Simulation summary

a Ge dangling bond (backed by two Ge and one O) near the interface of Al2O3 on Ge(001), 0.3 Å into the Ge from interface 2, the lower (001) face of Ge against Al2O3, total charge +1, reaction: among the atoms of Ge-H + H in a bond of the channel, a step that breaks Ge-H, Ge-H, Ge-H and O-Al and forms Ge-H, Ge-Ge and O-H / r2SCAN + transition-state theory with a kT/h prefactor (remark: one path at one site in one model; a more direct path may be much lower; more than one step, with one saddle converged; not checked against measurements) / base-10 logarithm of the zero-point-corrected forward rate in s⁻¹ at 125 °C 10.3 / base-10 logarithm of the zero-point-corrected forward rate in s⁻¹ at 400 °C 11.6 / zero-point-corrected log10 of the reverse reaction rate in s⁻¹ at 125 °C -14.4 / zero-point-corrected log10 of the reverse reaction rate in s⁻¹ at 400 °C -3.0
bare TiSi2(001) in the C54 phase, reaction C4H10O3P* → C4H9* + HO3P* at a full inhibitor layer of butylphosphonic acid (bound by BuPO3H2 → PC4H10O3* + H*; 3.8 per nm²), lateral cell area: 1.57 nm² / r2SCAN+rVV10 (remark: this method missed its lab check on layers' densities and losses; the products may lie far above their lowest places; the slab has a lower form) / reaction energy to the adsorbed products 2.32 eV
substitutional In at the Nb site 1.2 Å below the Si-terminated NbSi2(10-12) surface, indium relaxes away from the ideal site / RPBE on rescaled rev-vdW-DF2 geometries (remark: the same calculation in rev-vdW-DF2 missed its lab check on pure metals) / ΔE for host + InH3(g) → host with In in place of one Nb + 3/2 H2(g) + Nb(s) -0.17 eV / energy change on moving the impurity to this site from an equivalent site 4.1 Å below the surface -2.71 eV
bare Ru(0001), reaction RuCp2 → C10H9Ru* + H* (by C-H scission; RuCp2 = bis(cyclopentadienyl)ruthenium) at a full inhibitor layer of bis(dimethylamino)dimethylsilane (bound by SiMe2(NMe2)2 → SiC6H17N2* + ½ H2; 1.9 per nm²), less one molecule per cell,, 1.57 nm² cell / r2SCAN+rVV10 / atoms-in-molecules (AIM) charge of the reacting Ru atom at the transition state 0.14 e / atoms-in-molecules (AIM) charge of the reacting C atom at the transition state -0.28 e / atoms-in-molecules (AIM) charge of the reacting H atom at the transition state -0.06 e
OH-terminated amorphous Al2O3 (7.2 OH nm⁻²), surface O atom (bonded to H and Al, and to B of the adsorbate; 0.5 Å below the adsorbate-free surface's top heavy atom) beside reacted B2H6 (rearranged), coverage 0.90 × 10¹⁴ cm⁻² / r2SCAN+rVV10 (remark: one small patch, and a learned potential made the glass; the surface is metastable, as it has a lower form; other products may be lower) / r(O-H) 0.96 Å / r(O-Al) 1.93 Å / r(O_surf–B_ads) 1.48 Å
hafnium (Hf) (P6_3/mmc, No. 194), H interstitial migration / r²SCAN (remark: this method missed its lab check on activation energies) / migration energy for three-dimensional diffusion excluding zero-point energy 0.50 eV / activation barrier for 3D migration including zero-point vibrational energy 0.46 eV
anatase titanium dioxide, Cu-on-Ti substitution, charge -2, spin 1/2, about C2v symmetry, nucleus: Cu with 6 O at 1.95 to 2.32 Å, part of the defect and with the most spin / PBEsol on HSE06 geometries (remark: not checked against measurements) / ⁶³Cu quadrupole coupling constant CQ 93.4 MHz
reaction Ir(acac)(CO)2* + O* → Ir(CH3C(O)CC(CH3)O)(CO)2* + OH* on Ir(111), acac: acetylacetonate / RPBE//rev-vdW-DF2 / E_act vs. separately adsorbed reactants 2.12 eV
silicon (Si), substitutional Al impurity neighboring a substitutional Au impurity, spin-polarized, total moment 1 μB at charge state -1 and 0 μB at charge state -2 / HSE06 (remark: such values missed their lab check) / luminescence band width at 0 K for capture of a hole by the defect with charge -2 0.10 eV
HfF4(100) with a single HfF4 unit added, reaction Hf(hfac)2* + 2 F* → HfF2(hfac)2(g) at the added Hf atom (originally bonded to 6 F), lateral cell area of 1.52 nm² / rev-vdW-DF2//r2SCAN+rVV10 (remark: not checked against measurements) / desorption energy of the etching product 1.99 eV
the reaction CH3NCH* → CH3N* + CH* on Al-terminated RuAl(100) / rev-vdW-DF2 (remark: this method missed its lab check) / activation energy from the adsorbed reactant 1.43 eV
free pair of neutral lithium and tungsten atoms, lowest electronic state found, relative to the separated-atom limit / scalar-relativistic MP2 (remark: not checked against measurements; lacks spin-orbit coupling, which matters here) / V(r = 0.7 Å) 121.6 eV / V(r = 0.8 Å) 74.87 eV / V(r = 0.9 Å) 46.69 eV / V(r = 1 Å) 29.34 eV / V(r = 1.1 Å) 18.70 eV / V(r = 1.2 Å) 12.24 eV
amorphous In-Ga-Zn oxide (In:Ga:Zn = 2:1:2), O atom (neighbours Ga at 1.79 Å (which has 4 O), Ga at 1.88 Å (3 O), Zn at 2.03 Å (6 O); 2.68 Å from the defect) at an O vacancy (charge 0; the missing O was bonded to 1 In and 2 Ga; nearest metals Ga at 1.2 Å, In at 1.9 Å, Ga at 2.1 Å, Ga at 3.3 Å and Zn at 3.4 Å) / LAK on r2SCAN geometries (remark: such values missed their lab check; a learned potential made the glass; it may ionize in a larger cell) / nuclear quadrupole coupling constant C_Q of ¹⁷O 4.36 MHz / asymmetry ηQ of the quadrupole coupling tensor 0.72
silicon carbide (SiC) (F-43m, No. 216), extrinsic SF on (111), repeat distance 48 Å / HSE06 on r2SCAN geometries (remark: a shift away from the gap comes only from the repetition; not converged with the faults' spacing) / computed band gap reduction 0.015 eV / VBM shift relative to the perfect crystal 0.056 eV / ΔEc relative to the perfect crystal (positive = higher in energy) 0.041 eV
dissociative (e,2e) reaction of gas-phase SiOF2 leading to neutral SiF2 and the O⁺ ion / CCSD(T)//ωB97X-D3(BJ) (remark: not checked against measurements) / minimum energy thermochemically required for the reaction at 0 K 18.73 eV
thermal ALD of RuSi on Ru/Si-terminated CsCl-type RuSi(110) from Ru(dmbd)(CO)3, then SiHCl3, then H2, doses: 10 Pa for 2 s then 100 Pa for 10 s then 100 Pa for 10 s, with 5 s purges, dmbd: 2,3-dimethylbutadiene / a mean-field microkinetic model on RPBE//rev-vdW-DF2 (worse than guessing on published processes) (remark: this model missed its lab check; growth from the precursor alone may be false; the model has no sink for the precursor's carbon, so any that stays limits growth; some by-products' volatility is assumed; no growth of RuSi; that may be false, as this functional puts deposition too far uphill; not yet steady) / net areal density of Ru atoms added per cycle at 400 °C 0.00 atoms/nm² / net areal density of Si atoms added per cycle at 400 °C -0.10 atoms/nm²
Hf-substitutional Fe in freestanding ML 1T-HfS2 / rev-vdW-DF2 (remark: such values missed their lab check) / (-/0) CTL above the VBM 0.94 eV / (-/0) CTL below the CBM 0.28 eV / (0/-1) charge transition level relative to the vacuum level -5.58 eV / (2-/-) CTL above the VBM 1.40 eV / (2-/-) CTL below the CBM -0.18 eV / (-1/-2) charge transition level relative to the vacuum level -5.12 eV
amorphous HfO2 between Ti3AlC(001) electrodes, Al atom (bonded to 8 Ti at 2.65 to 2.92 Å and 1 Hf at 3.13 Å; in the electrode's outer plane) in a stack / LAK ΔSCF on r2SCAN geometries (remark: atoms' shifts narrowly missed their lab check; one small model of the interface; the stack's own moments are left out; the frozen core made Al's shifts 12% off in test molecules) / Al 2p binding energy shift relative to the average peak position in the electrode interior -0.41 eV
N at the [1-10]-tilt Σ3 (111) symmetric grain boundary in bcc Mo, interstitial solute, areal density 5.82 nm⁻² / LAK + Landauer transport (remark: the same calculation in r2SCAN missed its lab check on pure metals' clean boundaries) / increase in resistance-area product over the clean boundary 0.432 fΩ m² / specific resistance (resistance × area) 1.24 fΩ m² / average reflection probability R 59.0 % / G/A (Landauer) 0.4768 ×10¹⁵ S/m²
free pair of neutral nitrogen and scandium atoms, lowest electronic state found, relative to the separated-atom limit / scalar-relativistic Hartree-Fock (remark: not checked against measurements) / V(r = 0.1 Å) 10784.4 eV / V(r = 0.125 Å) 7570.2 eV / V(r = 0.15 Å) 5580.2 eV / V(r = 0.2 Å) 3283.0 eV / V(r = 0.25 Å) 2059.3 eV / V(r = 0.3 Å) 1363.2 eV
acetic acid attack in water that cleaves the Ga–As bond of a Ga(OH)2(H2O)-AsH2 cluster used to model GaAs, microsolvated by 3 extra waters, 1 mol/L etchant, metal binds the entering ligand first / PBE0-D3(BJ)/SMD//B3LYP-D4 (remark: this method missed its lab check; the change with temperature is unreliable; a lower path may exist; the metal has fewer neighbors than in many solids, so may react far more easily than its film; the metal may hold too few waters; ωB97M-V's barriers on metals are below measured ones) / log10(k_Eyring/s⁻¹) per bond at 80 °C with 1 mol/L etchant 0.0
gas-phase reaction [ZnCl(OAc)]2 → 2 ZnCl(OAc) / a collision-limit estimate on CCSD(T)//PBE0-D3(BJ) (remark: not checked against measurements) / maximum possible log10 k∞ at 200 °C, k∞ in s⁻¹ 6.4 / maximum possible log10 k∞ at 300 °C, k∞ in s⁻¹ 8.7 / maximum possible log10 k∞ at 400 °C, k∞ in s⁻¹ 10.2
the gas-phase dissociative ionization e⁻ + c-C4F8 → c-C4F7⁺ + F + 2 e⁻, parent molecule: octafluorocyclobutane / ωB97M-V//ωB97X-D3(BJ) / minimum energy thermochemically required for the reaction at 0 K 14.93 eV
ScAl7N8 (Cm), interstitial Co, an ordered alloy / r²SCAN (remark: a lower state may be missing) / Co local moment for q = +1 (PAW sphere) 1.70 μ_B / Co local moment for q = 0 (PAW sphere) 1.00 μ_B
gas-phase ion-pair formation e⁻ + AlMe2(CF3) → AlMe2⁺ + CF3⁻ + e⁻ / ωB97M-V//ωB97X-D3(BJ) (remark: not checked against measurements) / minimum energy thermochemically required for the reaction at 0 K 7.86 eV
gaseous WCl3, name: tungsten trichloride / binary-encounter-Bethe (BEB) theory on Hartree-Fock orbitals with an ωB97M-V threshold (remark: not checked against measurements; Hartree-Fock's electronic state may differ from DFT's) / 10 eV total electron ionisation (EI) cross-section 0.237 Å² / 12 eV total electron ionisation (EI) cross-section 0.585 Å² / 15 eV total electron ionisation (EI) cross-section 1.80 Å² / 20 eV total electron ionisation (EI) cross-section 5.30 Å² / 30 eV total electron ionisation (EI) cross-section 9.68 Å² / 50 eV total electron ionisation (EI) cross-section 13.1 Å²
AlH(CH3)2* → AlH(CH3)* + CH3* on Al/Sc-terminated Al3Sc(111) / r2SCAN+rVV10//rev-vdW-DF2 (remark: the same calculation in rev-vdW-DF2 missed its lab check) / activation energy from the adsorbed reactant 0.53 eV / energy of the activated complex relative to the reactant in the gas phase -1.28 eV
amorphous InGaZnO_x (In/Ga/Zn molar ratio 2/1/1), In atom (bonded to 5 O and 1 H; to 5 O without the defect; 1.96 Å from the defect) at an O vacancy holding one H (charge +1; as H on metal; the missing O was bonded to 3 In and 1 Ga; nearest metals In at 2.0 Å, Ga at 2.0 Å, In at 2.7 Å, In at 3.3 Å and Ga at 3.6 Å) / r²SCAN (remark: not checked against measurements; a learned potential made the glass; without the cell's charged background, about 0.2 eV higher per unit of positive charge; with the core hole its sign may differ) / initial-state In 1s binding energy relative to the average for indium in the defect-free film 0.45 eV / initial-state In 1s core-level binding energy shift relative to the same atom in the defect-free structure 0.32 eV
e + Hf(NCO)2 → NCO + Hf(NCO)+ + 2e (dissociative ionization, gas phase) / B2GP-PLYP-D3(BJ)//ωB97X-D3(BJ) (remark: not checked against measurements) / minimum energy thermochemically required for the reaction at 0 K 12.26 eV
gaseous Sc(NH2)2, name: diamidoscandium / ωB97M-V//ωB97X-D3(BJ) / energy change on structural relaxation of the cation after vertical ionization -0.14 eV / E(anion//anion) − E(anion//neutral) -0.03 eV
gas-phase negative ion formation via e⁻ + TiHF3 → TiF3 + H⁻ / CCSD(T)//ωB97X-D3(BJ) (remark: not checked against measurements) / minimum energy thermochemically required for the reaction at 0 K 1.69 eV
aluminum arsenide (AlAs), C-on-Al substitution, defects of charge -1 at 1 × 10²⁰ cm⁻³, no scattering by free electrons or holes / HSE06 (partly with r2SCAN force constants) + T-matrix and Boltzmann transport (remark: the same calculation in r2SCAN missed its lab check on dopants that give free carriers; the defect's scattering is probably a little low; from a small supercell, whose images affect the defect strongly; the force constants are rough) / phonon thermal conductivity degradation (T = 300 K) 59 % / 1/κ_defective − 1/κ_pristine at 300 K 14 m K/kW